Computed values

formula	symmetry	method	intensity reflection coefficient at 450 nm [%]	intensity reflection coefficient at 550 nm [%]	intensity reflection coefficient at 633 nm [%]	intensity reflection coefficient at 650 nm [%]
Pd3Sb	I4/mmm, tetragonal	r2SCAN	60	65	66	66
Sc4RuAl	C2/c, monoclinic	r2SCAN	44	46	51	53